Computed values

Calculations on gold-site platinum (site 2 of 3) in Au6Si [P4/mmm, No. 123] (1 out of 24) with hybrid DFT (HSE06) yield a N(E) within ~0.4 eV of EF of 0.287 states/eV per atom.

With DFT (PBEsol), we obtain for the (010) Au6Ag2Ge surface [Cmmm, No. 65] (14.1 Å thick) a work function φ of 5.1 eV.

With DFT (r2SCAN), we obtain for Pd substituting for Co (site 3 of 3) in Co4Ni3Ag [P-4m2] (1 in 16) a N(E) within ~0.4 eV of EF of 0.911 states/eV per atom, a spin polarization around the Fermi energy of -69.81 %, a total spin moment per cell of 35.87 μB and a maximum atom-resolved spin moment of 2.005 μB.

Calculations on a neutral yttrium antisite on the rhodium site in Y5Rh2Pt [Fmmm, No. 69] (32-atom cell, chemical potentials of the pure elements) with PET-MAD-S 1.6 (machine-learned potential) (remark: doubtful: it relaxed to a cell whose proportions differ from the given one's by over 8%) yield a ΔEf of 4.0 eV.

Calculations on a neutral germanium antisite on the selenium site (site 3 of 5) in SnGe5SSe5 [Pm, No. 6] (24-atom cell, chemical potentials of the pure elements) with DFT (PBEsol) (remark: doubtful: it relaxed to a cell whose proportions differ from the given one's by over 8%) yield a ΔEf of 1.4 eV.

With r2SCAN+SOC, we obtain for YScSb [P4/nmm, No. 129] an average volume per atom of 26 Å3/atom.

With r2SCAN+rVV10, we obtain for Pb substituting for Al (site 3 of 3) in Sc2GaAl3N6 [P4mm] (1 in 12) an energy of substitution of 6.7 eV.

With hybrid DFT (HSE06), we obtain for a neutral zinc vacancy (6-fold site) in NiZn2O4 [Imma, No. 74] (supercell of 28 atoms) a N(E) within ~0.4 eV of EF of 0.172 states/eV per atom.

With Hartree-Fock, we obtain for magnesium-site indium (site 2 of 2) in Mg3V2O8 [Cmce, No. 64] (1 out of 6) (remark: doubtful: the cell isn't fully relaxed) a total spin moment per cell of 1 μB and a maximum atom-resolved spin moment of 0.858 μB.

With HLE17, we obtain for a sheet of CuC3NH4I a conduction band minimum below the vacuum level of 4.8 eV.

With WC, we obtain for ordered W0.4Mo0.6N [P-6m2, No. 187] a N(E) within ~0.4 eV of EF of 0.587 states/eV per atom.

With DFT (r2SCAN), we obtain for the (100) Sr3As2 surface [Immm, No. 71] (9.1 Å thick) a work function φ of 2.9 eV.

Calculations on oxygen-site nitrogen (site 3 of 4) in Mg5ZnO6 [Pmmm, No. 47] (1 out of 24) with DFT (PBEsol) yield a total spin moment per cell of 0.999 μB and a maximum atom-resolved spin moment of 0.304 μB.

With DFT (PBEsol), we obtain for MgYAg2 [P4/mmm] an average volume per atom of 21 Å3/atom.

Calculations on Y4C2Te [R-3m, No. 166] with PET-MAD-S 1.6 (machine-learned potential) (remark: without LO-TO splitting) yield a highest-frequency Γ mode without LO–TO splitting of 436 1/cm.

Calculations on ordered Hf1.5Ti0.5CN [P4/mmm, No. 123] with TM yield a N(E) within ~0.4 eV of EF of 0.280 states/eV per atom.